{"formula": "m-HfO2", "case": "Hf self-interstitial (Hf_i), net spin 1 μB at charge +3 and 0 μB at charge +2", "xc": "DFT (r2SCAN)", "remark": "the host also self-traps holes; such barriers missed their lab check, and real ones can be far lower", "height of the crossing point above the initial-state minimum in the configuration coordinate diagram, hole capture at q = +2 [eV]": 2.07, "ΔEb for h⁺ capture (Marcus), initial charge state +2 [eV]": 1.90}